PBEsol gives cubic NiCu2Al (space group F-43m) (at 6 GPa) an electronic density of states near the Fermi level (within about 0.2 eV) of 0.384 states/eV per atom and a mean Fermi velocity ⟨vF⟩ of 8.311 10⁵ m/s.
PBE+D3 predicts that hexagonal ordered Sb0.5P1.5In (space group P-6m2) (on the lattice of SbIn2As3) (remark: doubtful) has an electronic density of states near the Fermi level (within about 0.2 eV) of 0.476 states/eV per atom.